DFT results

Within r2SCAN+rVV10, a free-standing (001) film of 6 cation layers cut from monoclinic (P21/c) ZrO2 (2×1 cell, bare, doped with 2 N for O and 1 O vacancy per 54 Å² cell, dopants in the middle layers) (remark: not checked against measurements; the doped film is only metastable) is found to have a mean change in the bond vectors far from the dopants of 0.06 Å.